Simulation summary

MACE-MPA-0 (machine-learned potential) predicts that a neutral Pt-on-Pd antisite (5-fold site) in Ca2PtPd3Al4 in P-4m2 (30-atom cell, from the pure elements) has a formation energy E_f of -0.77 eV. GGA-PBEsol gives Na2ZnSnS4 in I-42m an atomic volume of 24.5 Å³ per atom. GGA-PBEsol gives Cl substituting for O (next to 2 Mn and 1 Pd) in a sheet of MnPdO4 (1 in 24) (remark: not the ground state; doubtful) a vacuum work function of 6.28 eV. r2SCAN+SOC predicts that K6Pt3Ge2C16N18 in P1 (far pair) (remark: doubtful) has a calculated largest gap near EF of 0.964 eV. r²SCAN gives a (0001)-oriented surface of NiAl6 in R-3 (11.2 Å thick film) a surface energy of 0.91 J m-2. r²SCAN gives a (10-10)-oriented surface of fully lithiated graphite (LiC6) (7.5 Å thick film) a density of electronic states g(E) within roughly 0.2 eV on either side of the Fermi level of 0.272 states/eV per atom. r²SCAN predicts that an Al-for-Si substitution in Cu5Si in Cm (1-in-6 replacement) has an energy of substitution of -0.61 eV. PBEsol+D3 gives a (010)-oriented surface of InGa2P2Sb in Cm (6.2 Å thick film) a VBM depth below vacuum of 5.17 eV. r²SCAN predicts that a Ba-for-Sr substitution (16-fold site) in Sr2Pd5P2 in P4/mmm (1-in-8 replacement) has a unit cell dimension a of 4.317 angstrom, a c-axis lattice parameter of 8.792 angstrom, a mean dopant–neighbour distance over the 16 closest atoms of 3.240 angstrom and a relative change in mean atomic volume of 1.455 %. MACE-MPA-0 (machine-learned potential) gives La4CuZn in P4/mmm a VRH shear modulus G of 15.30 GPa, a Young's modulus (Voigt–Reuss–Hill average) of 39.79 GPa, an elastic stiffness constant C11 of 53.62 GPa, an elastic stiffness constant C12 of 27.49 GPa, an elastic stiffness constant C13 of 24.43 GPa and an elastic stiffness constant C33 of 42.15 GPa. r²SCAN gives ordered Al0.5In1.5Cu in Fmm2 an atomic volume of 18.3 Å³ per atom. r²SCAN predicts that Ba3Hf2ZrO9 in P-3m1 has a calculated largest gap near EF of 4.011 eV and a calculated occupied-unoccupied gap of 4.011 eV.